According to r2SCAN meta-GGA, Ca2PdZn2 (Immm) has a G of 22 GPa and a Young's modulus E of 58 GPa. At the r2SCAN meta-GGA level, orthorhombic YBaLiTe3 (Cmcm, #63) shows a G of 18 GPa and a Young's modulus E of 46 GPa. According to r2SCAN+U, MnSr2Si2O7 melilite has a G of 39 GPa and a Young's modulus E of 101 GPa. According to r2SCAN meta-GGA, orthorhombic Pt5Lu (Cmmm, #65) has a G of 74 GPa and a Young's modulus E of 198 GPa.